[r2SCAN] amorphous In-Ga mixed oxide with a molar In-to-Ga ratio of 3:1, O atom (bonded to 3 Ga at 1.85 to 2.06 Å), pristine structure from quench run 8 (remark: such values missed their lab check; a learned potential made the glass): C_Q(¹⁷O) = 5.03 MHz, quadrupolar asymmetry parameter η_Q = 0.19
[HSE06 on r2SCAN geometries] amorphous In-Ga-Zn oxide (In:Ga:Zn = 2:1:3), O atom (bonded to 3 In and 1 Ga; to 3 In without the defect; 3.01 Å from the defect) at interstitial H (charge -1; as H on metal; nearest metals Zn at 1.6 Å, In at 1.9 Å, In at 3.1 Å, In at 3.3 Å and Zn at 3.5 Å) (remark: such values missed their lab check; a learned potential made the glass; usually not the lowest form at this charge): C_Q(¹⁷O) = -2.08 MHz
[LAK on r2SCAN geometries] amorphous In-Ga oxide (In:Ga = 1:1), O atom (bonded to 2 In and 1 Ga; 2.80 Å from the defect) at an O vacancy (charge +2; the missing O was bonded to 3 In; nearest metals In at 2.7 Å, In at 2.7 Å, Ga at 2.8 Å, In at 2.9 Å and In at 3.2 Å) (remark: such values missed their lab check; a learned potential made the glass): C_Q(¹⁷O) = 4.35 MHz
[HSE06 on r2SCAN geometries] amorphous indium gallium zinc oxide with an atomic ratio of In:Ga:Zn = 10:1:1, O atom (bonded to 2 In and 1 Ga at 1.93 to 2.13 Å), pristine structure from quench run 5 (remark: such values missed their lab check; a learned potential made the glass): C_Q(¹⁷O) = -4.38 MHz
[LAK on r2SCAN geometries] amorphous In-Zn mixed oxide with a molar In-to-Zn ratio of 1:2, O atom (bonded to 1 In and 3 Zn; 2.83 Å from the defect) at an O vacancy holding one H (charge -1; as H on metal; the missing O was bonded to 3 In and 1 Zn; nearest metals In at 2.2 Å, In at 2.2 Å, Zn at 2.3 Å, In at 2.3 Å and In at 3.1 Å) (remark: such values missed their lab check; a learned potential made the glass; it may ionize in a larger cell; metals trap two of the electrons, and in HSE06 such forms are almost never as stable as charge +1): C_Q(¹⁷O) = 1.15 MHz
[r2SCAN] amorphous indium gallium zinc oxide with an atomic ratio of In:Ga:Zn = 1:4:1, O atom (bonded to 3 Ga at 1.86 to 1.96 Å), pristine structure from quench run 5 (remark: such values missed their lab check; a learned potential made the glass): C_Q(¹⁷O) = 6.09 MHz, quadrupolar asymmetry parameter η_Q = 0.56
[r2SCAN] amorphous In-Zn mixed oxide with a molar In-to-Zn ratio of 5:1, O atom (bonded to 4 In; 3.12 Å from the defect) at an O vacancy (charge 0; the missing O was bonded to 1 In and 2 Zn; nearest metals Zn at 1.6 Å, Zn at 1.6 Å, In at 1.8 Å, In at 3.1 Å and In at 3.6 Å) (remark: such values missed their lab check; a learned potential made the glass; the sign means little, as η is near 1): C_Q(¹⁷O) = -1.57 MHz, quadrupolar asymmetry parameter η_Q = 0.99
[HSE06 on r2SCAN geometries] low-density amorphous structure of InGaZnO4 at 5.24 grams per cubic centimetre, O atom (bonded to 1 In, 1 Ga and 1 Zn; to 1 In, 1 Ga and 2 Zn without the defect; 2.93 Å from the defect) at an O vacancy with one H 2.8 Å away (charge -1; as H on metal; the missing O was bonded to 2 Ga and 2 Zn; the metals nearest to the vacant site are Ga at 1.5 Å, Ga at 1.6 Å, Zn at 2.5 Å, Zn at 2.8 Å and Ga at 3.6 Å) (remark: such values missed their lab check; a learned potential made the glass; metals trap two of the electrons, and in HSE06 such forms are almost never as stable as charge +1): C_Q(¹⁷O) = 4.54 MHz
[HSE06 on r2SCAN geometries] amorphous indium gallium zinc oxide with an atomic ratio of In:Ga:Zn = 3:2:1, O atom (bonded to 3 In and 1 Ga; 3.51 Å from the defect) at interstitial H (charge +1; as a hydroxyl; nearest metals Zn at 2.4 Å, Ga at 2.5 Å, Zn at 2.5 Å, In at 2.9 Å and In at 3.1 Å) (remark: such values missed their lab check; a learned potential made the glass; the sign means little, as η is near 1): C_Q(¹⁷O) = 1.52 MHz
[HSE06 on r2SCAN geometries] amorphous Ga2O3, O atom (bonded to 3 Ga at 1.86 to 1.98 Å), defect-free, quenched sample 6 (remark: such values missed their lab check; a learned potential made the glass): C_Q(¹⁷O) = 6.03 MHz
[LAK on r2SCAN geometries] amorphous indium gallium zinc oxide with an atomic ratio of In:Ga:Zn = 4:1:1, O atom (of a hydroxyl; neighbours Zn at 1.98 Å (which has 4 O), In at 2.17 Å (6 O); H at 0.968 Å; 0.97 Å from the defect) at interstitial H (charge -1; as a hydroxyl; nearest metals Zn at 2.4 Å, In at 2.7 Å, In at 3.1 Å, Ga at 3.1 Å and Ga at 3.2 Å) (remark: such values missed their lab check; a learned potential made the glass; it may ionize in a larger cell; metals trap two of the electrons, and in HSE06 such forms are almost never as stable as charge +1; includes a lasting rearrangement of the glass; the sign means little, as η is near 1): C_Q(¹⁷O) = -6.76 MHz, quadrupolar asymmetry parameter η_Q = 0.76
[HSE06 on r2SCAN geometries] amorphous Ga-Zn mixed oxide with a molar Ga-to-Zn ratio of 5:1, O atom (bonded to 3 Ga; 2.96 Å from the defect) at an O vacancy holding one H (charge +1; as H on metal; the missing O was bonded to 2 Ga and 1 Zn; nearest metals Ga at 1.6 Å, Zn at 2.3 Å, Ga at 2.8 Å, Ga at 2.8 Å and Ga at 3.2 Å) (remark: such values missed their lab check; a learned potential made the glass): C_Q(¹⁷O) = 5.57 MHz